- TaNb2Au6 [R-3m], at 8 GPa: OFR2 theoretical band gap 0.0 eV
- AgCuMgSnTe4 [I-4]: HSE06 theoretical band gap 0.8 eV
- ordered AgBr0.2I0.8 [I4/mmm, #139], ε_biax = -1% in the (110) plane: AM05 theoretical band gap 0.6 eV
- HfZrMo2Si2 [I4mm, #107]: vdW-DF-cx theoretical band gap 0.0 eV